DFT results

r²SCAN run on Hf4GaSnN2(11-20) slab (space group P-6m2), 4.8 Å thick finished: theoretical VBM–CBM gap = 0.00 eV
HSE run on Sr2Zn2BiAsF2 (space group Imma) finished: theoretical VBM–CBM gap = 0.98 eV
HSE run on K2Na2PbO4 (space group C2/m) finished: theoretical VBM–CBM gap = 2.31 eV
HSE run on SnO(0 1 0) slab (space group P212121), 5.4 Å thick finished: theoretical VBM–CBM gap = 2.87 eV [measured: bulk SnO (P4/nmm): band gap = 0.7 eV]
HSEsol run on LaNiBi(1 1 0) slab (space group F-43m), 9.4 Å thick finished: theoretical VBM–CBM gap = 0.67 eV
r2SCAN+D3(BJ) run on CsRbNaAs (space group P63mc) finished: theoretical VBM–CBM gap = 0.55 eV
HISS run on Na3ErCl6(0 1 0) slab (space group P21/c), 3.6 Å thick finished: theoretical VBM–CBM gap = 4.15 eV
HISS run on Nb5VW4(1 0 1) slab (space group P4/mmm), 9.4 Å thick finished: theoretical VBM–CBM gap = 0.00 eV
HSE12s run on ZrPdSn(1 0 0) slab (space group Pnma), 13.0 Å thick finished: theoretical VBM–CBM gap = 0.00 eV
r²SCAN run on MgHg4Se5(1 0 0) slab (space group I-4m2), 4.3 Å thick finished: theoretical VBM–CBM gap = 1.51 eV
GGA-PBEsol run on BeZnS2 (space group Pmc21) finished: theoretical VBM–CBM gap = 3.12 eV
HSE12 run on LaNiAs2(1 0 0) slab (space group P4/nmm), 4.0 Å thick finished: theoretical VBM–CBM gap = 0.00 eV
HSE run on SrAu2Cu(11-20) slab (space group R-3m), 11.1 Å thick finished: theoretical VBM–CBM gap = 0.00 eV
MS-PBEl run on Pt2AgTe3 (space group P-3m1), (0001) surface, 15.5 Å film finished: theoretical VBM–CBM gap = 0.00 eV
HSE06+D3 run on Ge2PtSe2Te2 (space group C2/m) finished: theoretical VBM–CBM gap = 0.57 eV
HSE run on HfTi2Al2(1 0 0) slab (space group P4/mbm), 14.7 Å thick finished: theoretical VBM–CBM gap = 0.00 eV